Relaxed structures from a DFT study of Bi on Al's site in Ga3AlP4 (P-43m)

They can include metastable forms and reference structures, such as a clean host or a free molecule. Learned potentials proposed many of the starting structures, and made any amorphous part.

A periodic cell (Al5BiGa18P24, charge +2), relaxed in r2SCAN:
48
Lattice="-5.4595 -5.4595 5.4595 -5.4595 5.4595 5.4595 -5.4595 0 -10.9189" pbc="T T T"
P -6.81 1.359 -6.822
Ga -8.13 -2.673 -5.495
Al -5.451 -0.003 -5.453
Ga -8.137 2.69 -5.403
P -6.814 -1.347 -4.081
P -9.55 1.355 -4.093
P -9.424 -3.971 -3.969
Ga -2.793 -0.047 -2.788
Ga -13.597 0.056 -2.777
Ga -10.95 -2.672 -2.674
Ga -8.182 0.005 -2.721
Ga -10.862 2.69 -2.681
Ga -5.46 2.723 -2.722
P -6.814 -4.077 -1.354
P -4.117 -1.362 -1.37
P -9.54 -1.348 -1.352
P -6.829 1.374 -1.37
P -9.548 4.098 -1.351
P -12.272 1.356 -1.348
Ga -8.191 -2.73 -0.001
Al -10.898 0.002 0.017
Al -5.483 0.001 -0.021
Ga -8.19 2.716 -0.001
P -4.109 1.354 1.345
P -9.566 -4.078 1.353
P -12.263 -1.361 1.368
P -6.841 -1.348 1.35
P -9.552 1.374 1.368
P -6.831 4.097 1.35
P -1.499 -1.491 1.497
Ga -5.432 -2.672 2.672
Ga -8.199 0.006 2.72
Ga -10.92 2.723 2.719
Ga -5.515 2.688 2.68
Ga -13.587 -0.045 2.785
Ga -2.782 0.055 2.774
P -6.959 -3.97 3.966
P -4.109 -1.366 4.105
P -9.568 -1.347 4.079
P -6.83 1.355 4.091
Ga -8.243 2.69 5.401
Ga -8.252 -2.673 5.494
Al -10.931 -0.003 5.451
Al -5.46 0.016 5.458
Bi -5.461 5.455 5.457
P -6.813 -1.365 6.81
P -9.57 1.359 6.82
P -9.418 -1.49 9.42

A periodic cell (Al5BiGa18P24), relaxed in r2SCAN:
48
Lattice="-5.4595 -5.4595 5.4595 -5.4595 5.4595 5.4595 -5.4595 0 -10.9189" pbc="T T T"
P -9.37 3.893 -7.001
P -9.567 -1.352 -6.798
P -6.781 1.335 -6.84
Ga -8.121 -2.653 -5.456
Al -10.912 0.018 -5.452
Al -5.416 0.013 -5.474
Bi -10.907 -5.454 -5.437
Ga -8.121 2.678 -5.445
P -12.257 -1.352 -4.107
P -6.774 -1.305 -4.086
P -9.544 1.373 -4.09
P -9.348 -3.877 -3.89
P -12.471 3.879 -3.899
Ga -2.773 0.007 -2.776
Ga -10.914 -2.657 -2.667
Ga -5.457 -2.714 -2.724
Ga -13.599 0.016 -2.745
Ga -8.181 0.016 -2.729
Ga -10.898 2.678 -2.662
P -4.086 -1.361 -1.37
P -6.817 1.383 -1.377
P -9.53 4.092 -1.36
P -6.795 -4.059 -1.317
P -9.547 -1.299 -1.325
P -12.278 1.343 -1.306
Ga -8.179 -2.686 0.004
Al -5.455 0.011 -0.044
Ga -8.185 2.719 0.006
Al -10.912 0.011 0.062
P -9.559 -4.057 1.331
P -6.815 -1.305 1.342
P -4.087 1.343 1.32
P -12.282 -1.363 1.386
P -9.55 1.382 1.391
P -6.836 4.092 1.367
Ga -10.908 -2.717 2.736
Ga -5.448 -2.664 2.684
Ga -8.182 0.015 2.74
Ga -5.469 2.68 2.674
Ga -13.589 0.012 2.791
Ga -2.768 0.016 2.759
P -7.001 -3.899 3.918
P -9.584 -1.312 4.096
P -6.819 1.371 4.102
Ga -8.237 -2.66 5.468
Al -10.941 0.006 5.487
Ga -8.249 2.674 5.452
P -9.584 1.332 6.852

A periodic cell (Al5BiGa18P24, charge -2), relaxed in r2SCAN with forces of up to 0.11 eV/Å left:
48
Lattice="-5.4595 -5.4595 5.4595 -5.4595 5.4595 5.4595 -5.4595 0 -10.9189" pbc="T T T"
P -6.777 1.336 -6.857
Ga -8.125 -2.594 -5.488
Al -5.404 0.024 -5.484
Ga -8.166 2.696 -5.49
Bi -10.592 5.137 -5.132
P -6.763 -1.28 -4.107
P -9.567 1.373 -4.106
P -9.328 -3.724 -3.876
Ga -8.206 -0.001 -2.752
Ga -5.473 -2.713 -2.735
Ga -10.936 -2.599 -2.67
Ga -2.709 0.054 -2.724
Ga -10.951 2.704 -2.71
P -4.098 -1.359 -1.399
P -6.832 1.37 -1.383
P -9.565 4.107 -1.398
P -6.799 -4.069 -1.331
P -9.564 -1.273 -1.304
P -12.31 1.338 -1.323
Al -5.464 -0.004 -0.053
Ga -8.182 -2.696 -0.006
Ga -8.219 2.726 -0.027
Al -10.95 0.021 0.057
P -6.82 -1.331 1.346
P -4.097 1.335 1.284
P -6.865 4.084 1.343
P -9.53 -4.066 1.354
P -12.328 -1.352 1.363
P -9.569 1.381 1.381
P -1.667 -1.614 1.545
Ga -5.508 2.644 2.611
Ga -10.932 -2.721 2.709
Ga -5.494 -2.718 2.721
Ga -13.645 0.048 2.736
Ga -8.205 0.004 2.723
Ga -2.787 0.021 2.749
P -3.918 3.841 3.797
P -6.837 -4.041 4.079
P -9.586 -1.344 4.086
P -4.133 -1.333 4.106
P -6.846 1.368 4.083
Ga -8.204 -2.723 5.411
Ga -8.311 2.645 5.422
Al -10.956 -0.009 5.471
Al -5.467 0.014 5.46
P -6.817 -1.345 6.788
P -9.627 1.323 6.836
Ga -8.163 0.012 8.139

A periodic cell (Al5BiGa18P24, charge -2, atomic moments summing to 0.6 μB), relaxed in r2SCAN with forces of up to 0.10 eV/Å left:
48
Lattice="-5.4595 -5.4595 5.4595 -5.4595 5.4595 5.4595 -5.4595 0 -10.9189" pbc="T T T"
P -6.79 1.317 -6.855
Bi -10.924 -5.445 -5.451
Ga -8.133 -2.665 -5.465
Al -5.427 0.002 -5.489
Ga -8.128 2.659 -5.454
P -6.778 -1.313 -4.098
P -9.556 1.356 -4.101
P -9.349 -3.873 -3.891
Ga -2.786 0.011 -2.792
Ga -10.926 -2.668 -2.678
Ga -5.463 -2.717 -2.73
Ga -13.607 -0.009 -2.744
Ga -8.19 0.001 -2.738
Ga -10.906 2.659 -2.67
P -4.087 -1.365 -1.377
P -6.829 1.382 -1.387
P -9.541 4.088 -1.371
P -6.798 -4.065 -1.321
P -9.559 -1.307 -1.329
P -12.284 1.325 -1.308
Al -5.464 0.007 -0.063
Ga -8.189 -2.696 -0.004
Ga -8.189 2.725 -0.002
Al -10.914 0.006 0.061
P -9.58 -4.064 1.315
P -6.822 -1.306 1.324
P -4.094 1.325 1.308
P -12.293 -1.367 1.373
P -9.551 1.382 1.384
P -6.838 4.086 1.367
Ga -10.915 -2.719 2.726
Ga -5.457 -2.668 2.672
Ga -8.189 0.003 2.734
Ga -2.774 -0.011 2.747
Ga -5.471 2.661 2.67
Ga -13.593 0.011 2.785
P -7.03 -3.876 3.888
P -3.924 3.871 3.923
P -4.123 -1.36 4.119
P -9.601 -1.313 4.094
P -6.823 1.356 4.098
Ga -8.247 -2.667 5.46
Al -10.953 0.002 5.486
Al -5.461 0.007 5.459
Ga -8.256 2.655 5.45
P -6.803 -1.358 6.798
P -9.591 1.315 6.852
P -7.009 3.858 7.006

A periodic cell (Al5BiGa18P24, charge -1, atomic moments summing to 0.3 μB), relaxed in r2SCAN with forces of up to 0.13 eV/Å left:
48
Lattice="-5.4595 -5.4595 5.4595 -5.4595 5.4595 5.4595 -5.4595 0 -10.9189" pbc="T T T"
P -9.568 -1.344 -6.807
P -6.776 1.335 -6.849
Ga -8.109 -2.625 -5.47
Al -10.903 0.016 -5.459
Al -5.411 0.016 -5.485
Ga -8.123 2.694 -5.465
Bi -10.838 5.396 -5.393
P -12.249 -1.347 -4.122
P -6.76 -1.295 -4.091
P -9.541 1.379 -4.103
P -9.327 -3.82 -3.884
Ga -13.587 0.008 -2.756
Ga -2.752 0.021 -2.77
Ga -5.458 -2.726 -2.732
Ga -10.912 -2.634 -2.665
Ga -8.184 0.014 -2.743
Ga -10.903 2.696 -2.684
P -4.085 -1.364 -1.389
P -6.815 1.379 -1.382
P -9.532 4.099 -1.376
P -6.787 -4.069 -1.321
P -9.54 -1.291 -1.32
P -12.273 1.348 -1.32
Al -5.448 0.008 -0.053
Ga -8.169 -2.697 -0.002
Ga -8.19 2.714 -0.011
Al -10.915 0.017 0.051
P -9.549 -4.058 1.329
P -6.806 -1.315 1.339
P -4.08 1.336 1.303
P -12.286 -1.356 1.374
P -9.547 1.38 1.385
P -6.839 4.088 1.35
Ga -5.478 2.667 2.644
Ga -10.908 -2.725 2.725
Ga -5.447 -2.681 2.688
Ga -8.176 0.015 2.732
Ga -13.597 0.028 2.77
Ga -2.764 0.011 2.752
P -3.909 3.875 3.871
P -6.949 -3.941 3.956
P -9.573 -1.325 4.087
P -6.815 1.37 4.095
Ga -8.265 2.662 5.434
Ga -8.217 -2.676 5.453
Al -10.931 0 5.481
P -9.582 1.321 6.848
P -7.035 3.874 6.997

A periodic cell (Al5BiGa18P24, charge +1, atomic moments summing to 0.5 μB), relaxed in r2SCAN:
48
Lattice="-5.4595 -5.4595 5.4595 -5.4595 5.4595 5.4595 -5.4595 0 -10.9189" pbc="T T T"
P -6.796 1.348 -6.837
Ga -8.123 -2.659 -5.481
Al -10.914 0.018 -5.461
Al -5.431 0.009 -5.47
Ga -8.127 2.686 -5.43
P -12.262 -1.358 -4.114
P -6.791 -1.322 -4.09
P -9.547 1.367 -4.096
P -9.377 -3.913 -3.925
Ga -13.596 0.035 -2.767
Ga -2.78 -0.016 -2.788
Ga -10.931 -2.659 -2.671
Ga -5.459 -2.723 -2.736
Ga -8.181 0.013 -2.731
Ga -10.883 2.684 -2.676
P -4.098 -1.36 -1.378
P -6.822 1.38 -1.378
P -9.54 4.095 -1.361
P -6.801 -4.067 -1.338
P -9.543 -1.318 -1.34
P -12.275 1.349 -1.331
Ga -8.184 -2.705 -0.003
Bi -16.362 0.007 0.008
Al -10.904 0.011 0.039
Al -5.464 0.008 -0.038
Ga -8.186 2.721 -0.004
P -9.562 -4.064 1.337
P -6.827 -1.323 1.339
P -4.096 1.351 1.328
P -12.274 -1.359 1.374
P -9.548 1.383 1.376
P -6.832 4.095 1.355
Ga -10.914 -2.725 2.731
Ga -5.442 -2.666 2.673
Ga -8.19 0.011 2.726
Ga -5.491 2.686 2.672
Ga -13.587 -0.014 2.787
Ga -2.776 0.035 2.761
P -6.981 -3.931 3.935
P -3.93 3.927 3.931
P -4.108 -1.358 4.108
P -9.577 -1.327 4.084
P -6.824 1.365 4.092
Ga -8.245 2.685 5.422
Ga -8.244 -2.664 5.474
Al -10.933 0.005 5.468
P -9.573 1.35 6.833
P -6.984 3.926 6.981

A periodic cell (Al5BiGa18P24, charge -2), relaxed in r2SCAN with forces of up to 0.12 eV/Å left:
48
Lattice="-5.4595 -5.4595 5.4595 -5.4595 5.4595 5.4595 -5.4595 0 -10.9189" pbc="T T T"
P -6.821 1.286 -6.893
Ga -8.133 -2.726 -5.465
Al -5.448 -0.028 -5.541
Ga -8.186 2.639 -5.531
P -4.146 1.362 -4.207
P -6.775 -1.341 -4.121
P -9.546 1.301 -4.127
P -9.303 -3.947 -3.887
Ga -2.828 -0.054 -2.873
Ga -8.182 -0.03 -2.751
Ga -10.911 -2.743 -2.718
Ga -13.672 -0.092 -2.703
Ga -10.914 2.58 -2.708
P -4.078 -1.402 -1.384
P -9.574 -1.326 -1.355
P -6.819 1.37 -1.43
P -9.545 4.038 -1.396
P -6.806 -4.082 -1.342
P -12.3 1.277 -1.326
Al -5.467 -0.003 -0.103
Ga -8.199 -2.697 -0.033
Al -10.918 -0.023 0.044
Ga -8.179 2.705 -0.024
P -12.293 -1.418 1.33
P -6.815 -1.311 1.267
P -4.103 1.296 1.303
P -9.548 1.355 1.361
P -6.822 4.041 1.352
Ga -5.453 -2.697 2.619
Ga -10.905 -2.718 2.692
Ga -2.759 -0.082 2.697
Ga -8.195 -0.037 2.704
Ga -5.418 2.65 2.708
Ga -10.913 2.726 2.714
Ga -13.567 -0.061 2.771
P -7.182 -3.788 3.664
P -4.133 -1.423 4.109
P -9.61 -1.327 4.084
P -6.825 1.31 4.066
P -4.073 3.948 4.065
Ga -8.228 2.589 5.449
Ga -8.224 -2.745 5.452
Al -10.968 -0.019 5.455
Al -5.484 -0.037 5.452
Bi -5.787 -5.069 5.596
P -6.827 -1.403 6.808
P -9.593 1.268 6.842
P -6.958 3.8 6.957

A periodic cell (Al5BiGa18P24, charge -2), relaxed in r2SCAN with forces of up to 0.17 eV/Å left:
48
Lattice="-5.4595 -5.4595 5.4595 -5.4595 5.4595 5.4595 -5.4595 0 -10.9189" pbc="T T T"
P -6.801 1.33 -6.799
Ga -8.182 -2.671 -5.452
Al -5.423 -0.03 -5.505
Ga -8.238 2.76 -5.405
Bi -10.394 4.964 -5.395
P -6.781 -1.346 -4.108
P -9.572 1.329 -4.084
P -4.095 1.342 -4.117
P -9.457 -3.888 -3.936
Ga -10.973 -2.662 -2.682
Ga -8.201 -0.032 -2.745
Ga -2.709 0.068 -2.707
Ga -10.958 2.683 -2.707
P -4.083 -1.389 -1.415
P -6.819 1.351 -1.402
P -9.54 4.068 -1.403
P -6.818 -4.073 -1.327
P -9.562 -1.332 -1.328
P -12.322 1.325 -1.323
Al -5.457 -0.045 -0.08
Ga -8.2 -2.724 0.011
Al -10.928 0.002 0.027
Ga -8.186 2.71 -0.025
P -6.821 -1.345 1.337
P -4.115 1.298 1.254
P -6.864 4.107 1.345
P -12.277 -1.353 1.382
P -9.557 1.368 1.364
Ga -5.522 2.644 2.598
Ga -10.902 -2.734 2.712
Ga -5.521 -2.729 2.738
Ga -13.636 0.038 2.738
Ga -8.202 -0.013 2.723
Ga -2.732 0.034 2.708
Ga -10.925 2.712 2.725
P -3.627 3.566 3.492
P -4.079 -1.364 4.049
P -6.855 -4.039 4.101
P -9.595 -1.334 4.097
P -6.834 1.35 4.083
Ga -8.2 -2.719 5.407
Al -5.413 -0.019 5.407
Ga -8.252 2.679 5.447
Al -10.946 0.012 5.472
P -6.769 -1.347 6.736
P -9.602 1.355 6.835
P -6.966 3.948 6.912
Ga -8.137 0.007 8.091

A periodic cell (Al11BiGa36P48, charge +2), relaxed in r2SCAN:
96
Lattice="5.4595 10.9189 5.4595 5.4595 5.4595 -10.9189 -5.4595 10.9189 -5.4595" pbc="T T T"
Ga 0.049 13.6 -13.59
P 1.367 15.017 -12.264
Ga 2.671 8.254 -10.88
Al 0.004 10.927 -10.913
Ga 2.74 13.642 -10.904
Al 0.001 16.38 -10.897
Ga 2.727 19.108 -10.905
P 4.096 9.569 -9.555
P 1.364 12.286 -9.554
P 4.091 15.02 -9.551
P 1.364 17.747 -9.553
P 4.089 20.48 -9.552
P -1.368 15.013 -9.549
Ga 0.002 8.2 -8.182
Ga 2.726 10.931 -8.18
Ga -2.672 10.971 -8.242
Ga 5.444 13.64 -8.196
Ga 0.013 13.658 -8.193
Ga 2.727 16.382 -8.188
Ga 5.445 19.108 -8.191
Ga 2.724 21.834 -8.189
Ga 2.676 5.512 -8.131
Ga 5.422 8.254 -8.125
P 4.101 6.829 -6.808
P 1.37 9.554 -6.828
P 6.837 9.579 -6.801
P -1.348 12.289 -6.819
P 4.095 12.286 -6.82
P 1.371 15.013 -6.827
P 6.805 15.017 -6.827
P 4.095 17.747 -6.827
P 1.364 20.474 -6.827
P 6.803 20.494 -6.843
P 4.083 23.197 -6.816
Ga 2.736 2.74 -5.457
Al 0.006 5.468 -5.456
Al 0.022 10.921 -5.458
Ga 2.73 13.649 -5.459
Ga 8.133 13.599 -5.505
Ga -2.666 13.714 -5.497
Al 0.013 16.382 -5.477
Al 5.44 16.38 -5.46
Ga 2.73 19.11 -5.471
Ga -2.672 8.14 -5.409
Ga 2.726 8.198 -5.447
Al 5.442 10.922 -5.447
P 1.365 6.826 -4.095
P -1.345 9.558 -4.092
P 4.092 9.554 -4.088
P 1.367 12.288 -4.096
P 6.811 12.281 -4.085
P -1.341 15.038 -4.082
P 4.092 15.015 -4.095
P 1.375 17.741 -4.108
P 6.811 17.748 -4.102
P 4.105 20.467 -4.109
P -3.954 12.418 -3.955
P 9.429 14.893 -3.967
Ga 0.038 2.795 -2.788
Ga -0.046 19.059 -2.786
Ga -2.719 5.467 -2.719
Ga 2.739 5.471 -2.734
Ga 0.015 8.182 -2.719
Ga 5.46 8.189 -2.73
Ga -2.666 10.87 -2.666
Ga 2.731 10.923 -2.732
Ga 0.014 13.648 -2.732
Ga 5.448 13.651 -2.729
Ga 2.729 16.375 -2.735
P 1.493 20.353 -1.49
P 1.365 4.109 -1.364
P -1.361 6.83 -1.362
P 4.1 6.826 -1.365
P 1.369 9.561 -1.369
P 4.093 12.287 -1.365
P 1.367 15.021 -1.37
P 6.811 15.008 -1.355
P -1.362 17.735 -1.362
P 4.103 17.738 -1.377
P -1.348 12.301 -1.349
Bi -0.001 0.015 0
Al 0.003 5.474 0.002
Ga 2.723 8.181 -0.015
Al 0 10.904 0
Al 5.459 10.92 -0.019
Ga 2.728 13.649 -0.014
Al 0 16.362 0
P 4.092 9.558 1.346
P 1.348 12.3 1.348
P 4.076 15.035 1.344
P 1.364 6.833 1.363
P 6.818 12.289 1.352
P 1.362 17.734 1.363
Ga 2.722 5.466 2.722
Ga 2.668 10.87 2.669
P 3.953 12.421 3.952

A periodic cell (Al11BiGa36P48), relaxed in r2SCAN:
96
Lattice="5.4595 10.9189 5.4595 5.4595 5.4595 -10.9189 -5.4595 10.9189 -5.4595" pbc="T T T"
Ga -0.007 13.595 -13.59
P 1.364 15.015 -12.286
P 4.123 17.751 -12.253
Ga 2.688 8.232 -10.912
Al 0.013 10.908 -10.921
Ga 2.728 13.646 -10.919
Al -0.003 16.368 -10.915
Ga 2.728 19.11 -10.909
Bi 5.474 27.247 -10.9
P 4.094 9.562 -9.554
P 1.364 12.282 -9.56
P -1.368 15.005 -9.553
P 4.094 15.007 -9.558
P 1.361 17.738 -9.559
P 4.096 20.477 -9.554
Ga -2.666 10.92 -8.25
Ga 2.726 10.921 -8.19
Ga 0 13.635 -8.193
Ga 5.455 13.64 -8.189
Ga 2.733 16.373 -8.197
Ga -0.004 19.099 -8.191
Ga 5.455 19.102 -8.193
Ga 2.726 21.826 -8.181
Ga 2.665 5.46 -8.125
Ga 5.457 8.249 -8.133
P 4.101 6.818 -6.826
P 1.367 9.546 -6.828
P 6.829 9.595 -6.783
P -1.364 12.28 -6.818
P 4.091 12.278 -6.822
P 1.373 14.996 -6.847
P 6.821 15.004 -6.825
P 4.099 17.733 -6.83
P 1.359 20.462 -6.824
P 6.806 20.493 -6.843
P 4.083 23.165 -6.783
Ga 2.727 8.174 -5.461
Al 0.003 10.909 -5.463
Ga 2.725 13.639 -5.461
Ga 8.122 13.582 -5.452
Ga -2.673 13.71 -5.462
Al 0.025 16.366 -5.493
Al 5.458 16.367 -5.461
Ga 2.74 19.103 -5.469
Ga 2.724 24.558 -5.454
Al -0.003 5.45 -5.446
Al 5.425 10.907 -5.435
P 1.36 6.823 -4.095
P 4.072 9.536 -4.088
P -1.368 9.556 -4.096
P 6.776 12.242 -4.072
P 1.359 12.276 -4.096
P 4.094 15.002 -4.101
P -1.323 15.053 -4.089
P 1.385 17.704 -4.144
P 6.822 17.737 -4.101
P 4.134 20.457 -4.129
P -3.914 12.491 -3.915
P 9.324 14.806 -3.878
Ga 0.007 2.772 -2.77
Ga 0.006 19.044 -2.795
Ga -2.732 5.462 -2.731
Ga 2.73 5.46 -2.733
Ga -0.002 8.185 -2.731
Ga -2.687 10.923 -2.686
Ga 2.722 10.912 -2.726
Ga 0.007 13.648 -2.729
Ga 5.449 13.643 -2.719
Ga 2.734 16.366 -2.736
Ga 5.464 19.1 -2.733
P 1.577 20.27 -1.591
P 1.365 4.103 -1.366
P -1.368 6.826 -1.367
P 4.097 6.817 -1.368
P 1.36 9.547 -1.366
P 4.09 12.273 -1.36
P 1.363 15.018 -1.364
P -1.362 17.749 -1.361
P 4.133 17.705 -1.378
P 6.788 14.997 -1.324
Al -0.002 5.463 -0.001
Ga 2.729 8.18 -0.006
Al 0.001 10.904 0.002
Al 5.458 10.908 -0.001
Ga 2.727 13.645 -0.007
Al 0.001 16.38 0.002
Ga 2.787 19.055 -0.007
P 1.342 12.284 1.338
P 4.077 15.033 1.347
P 1.363 6.824 1.362
P 4.093 9.544 1.361
P 6.819 12.275 1.365
P 1.362 17.753 1.362
Ga 2.733 5.466 2.732
Ga 2.69 10.907 2.69
P 3.934 12.448 3.934

A periodic cell (Al11BiGa36P48, charge -2), relaxed in r2SCAN:
96
Lattice="5.4595 10.9189 5.4595 5.4595 5.4595 -10.9189 -5.4595 10.9189 -5.4595" pbc="T T T"
Bi 0.357 16.023 -15.99
P 1.351 15.021 -12.289
P 4.126 17.738 -12.248
Ga 2.719 13.662 -10.927
Al -0.009 16.365 -10.922
Ga 2.734 19.11 -10.918
P 4.073 9.56 -9.573
P 1.363 12.282 -9.572
P -1.374 15.004 -9.561
P 4.097 15.011 -9.563
P 1.359 17.737 -9.569
P 4.099 20.477 -9.556
Ga 2.715 10.911 -8.205
Ga -0.006 13.629 -8.204
Ga 5.456 13.643 -8.19
Ga 2.736 16.375 -8.201
Ga -0.003 19.097 -8.194
Ga 5.468 19.104 -8.195
Ga 2.728 21.824 -8.18
Ga 5.441 24.526 -8.161
Ga 5.445 8.287 -8.142
P 1.373 14.993 -6.859
P 4.096 6.821 -6.843
P 1.359 9.544 -6.836
P 6.823 9.61 -6.768
P -1.378 12.282 -6.829
P 4.088 12.272 -6.827
P 6.821 15.014 -6.838
P 4.104 17.736 -6.831
P 1.359 20.463 -6.826
P 6.83 20.478 -6.84
P 4.09 23.154 -6.775
Ga 2.718 8.168 -5.47
Al -0.003 10.905 -5.471
Ga 2.723 13.636 -5.463
Ga 8.094 13.577 -5.465
Ga -2.678 13.749 -5.483
Al 0.038 16.369 -5.501
Al 5.462 16.361 -5.463
Ga 2.743 19.105 -5.466
Ga 8.197 19.083 -5.51
Al 5.488 21.807 -5.468
Al 5.416 10.906 -5.423
P 1.39 17.703 -4.151
P 1.35 6.823 -4.103
P 4.06 9.53 -4.089
P -1.371 9.563 -4.11
P 6.764 12.239 -4.069
P 1.349 12.276 -4.101
P 4.094 15.002 -4.104
P -1.309 15.07 -4.099
P 6.82 17.748 -4.12
P 4.141 20.458 -4.132
P -3.847 12.627 -3.858
P 9.246 14.766 -3.859
Ga -0.007 19.045 -2.82
Ga 2.772 21.84 -2.821
Ga 2.715 5.452 -2.749
Ga -0.009 8.201 -2.744
Ga -2.72 10.927 -2.722
Ga 2.719 10.914 -2.725
Ga -0.003 13.648 -2.725
Ga 5.452 13.646 -2.716
Ga -2.725 16.383 -2.726
Ga 2.738 16.364 -2.734
Ga 8.099 16.379 -2.687
Ga 5.461 19.087 -2.744
P 1.58 20.254 -1.658
P 1.347 4.105 -1.391
P -1.376 6.834 -1.377
P 4.093 6.812 -1.375
P 1.356 9.552 -1.365
P 4.087 12.276 -1.357
P 1.361 15.017 -1.365
P 4.139 17.699 -1.372
P -1.36 17.75 -1.36
P 6.785 15.002 -1.317
Al -0.011 5.457 -0.012
Ga 2.729 8.183 -0.008
Al 0.017 10.916 0.016
Al 5.456 10.901 0
Ga 2.724 13.647 0.005
Ga 8.177 13.63 0.001
Al 0.007 16.374 0.006
Al 5.446 16.352 0.026
Ga 2.754 19.077 -0.022
P 1.357 6.821 1.353
P 4.081 9.553 1.357
P 1.372 12.274 1.367
P 6.804 12.287 1.353
P 4.077 15.023 1.365
P 1.36 17.753 1.355
Ga 5.415 13.629 2.724
Ga 2.717 16.37 2.715
Ga 2.76 10.953 2.757
P 4.11 12.287 4.093

A periodic cell (Al11BiGa36P48, charge -1, atomic moments summing to 0.3 μB), relaxed in r2SCAN:
96
Lattice="5.4595 10.9189 5.4595 5.4595 5.4595 -10.9189 -5.4595 10.9189 -5.4595" pbc="T T T"
P 1.548 17.953 -14.826
Ga 2.777 16.38 -13.598
Ga 2.733 21.837 -13.642
P 4.09 12.283 -12.286
P 1.357 15.014 -12.286
P 4.098 23.207 -12.278
P 4.127 17.754 -12.248
Ga 2.693 8.218 -10.912
Ga 2.73 13.646 -10.925
Al -0.007 16.365 -10.917
Al 5.461 16.359 -10.916
Ga 2.727 19.106 -10.911
P 4.093 9.559 -9.554
P 1.367 12.281 -9.566
P -1.369 15.005 -9.554
P 4.092 15.007 -9.559
P 1.357 17.738 -9.561
P 4.098 20.474 -9.556
Ga 2.727 10.918 -8.186
Ga 0.001 13.629 -8.196
Ga 5.451 13.634 -8.189
Ga 8.151 16.35 -8.221
Ga 2.733 16.373 -8.195
Ga -0.005 19.096 -8.191
Ga 5.458 19.096 -8.192
Ga 2.723 21.818 -8.185
Ga 8.184 21.836 -8.192
Ga 5.457 8.245 -8.128
Ga 5.445 24.508 -8.128
P 9.407 17.881 -6.967
P 1.37 14.996 -6.85
P 4.096 6.819 -6.823
P 1.364 9.546 -6.827
P 6.824 9.596 -6.777
P -1.367 12.279 -6.821
P 4.09 12.28 -6.817
P 6.814 14.998 -6.821
P 4.099 17.737 -6.828
P 1.355 20.463 -6.824
P 6.811 20.486 -6.842
P 4.08 23.16 -6.782
Ga 2.72 8.171 -5.457
Al -0.001 10.905 -5.465
Ga 2.722 13.638 -5.463
Ga 8.119 13.574 -5.453
Ga -2.673 13.704 -5.46
Al 0.024 16.361 -5.496
Al 5.453 16.361 -5.464
Ga 2.738 19.103 -5.471
Al 5.477 21.821 -5.465
Ga 2.726 24.555 -5.456
Al 5.422 10.904 -5.433
P 1.352 6.823 -4.092
P 4.07 9.535 -4.088
P -1.373 9.555 -4.102
P 6.771 12.244 -4.072
P 1.357 12.275 -4.101
P 4.092 15.002 -4.102
P -1.322 15.054 -4.093
P 1.385 17.702 -4.149
P 6.817 17.734 -4.102
P 4.136 20.457 -4.131
P 9.313 14.805 -3.875
Ga 0.005 2.758 -2.76
Ga 0.001 19.032 -2.8
Ga 2.792 21.835 -2.796
Ga 2.73 5.458 -2.731
Ga -0.009 8.187 -2.728
Ga 2.723 10.91 -2.723
Ga 0.007 13.644 -2.731
Ga 5.445 13.64 -2.717
Ga 2.73 16.358 -2.734
Ga 8.12 16.376 -2.664
Ga 5.46 19.095 -2.729
P 1.581 20.259 -1.61
P 1.364 4.1 -1.364
P 4.097 6.82 -1.365
P 1.357 9.547 -1.366
P 4.085 12.277 -1.355
P 1.359 15.014 -1.36
P 4.133 17.699 -1.377
P 6.784 14.996 -1.321
Al -0.004 5.457 -0.002
Ga 2.725 8.176 -0.007
Al 5.453 10.902 -0.004
Ga 2.723 13.639 0
Al -0.001 16.372 0
Al 5.453 16.361 0.019
Ga 2.785 19.048 -0.015
Bi 0.032 21.752 0.027
P 1.342 12.277 1.342
P 1.361 6.82 1.362
P 4.093 9.54 1.356
P 6.815 12.274 1.361
P 4.077 15.025 1.354
P 1.357 17.754 1.358
